First-principles data

| crystal | symmetry | system | method | remark | surface energy σ [J/m²] |
|---|---|---|---|---|---|
| SnPd6Mg5 | P2/m, No. 10 | (001) slab, 13.2 Å thick layer | HSE06 | doubtful: it includes the strain energy of another functional's geometry | 1.18 |